Computed values

MgSiP₂ (No. 33) by AM05 => hole mass (harmonic mean over directions) 0.452 m_e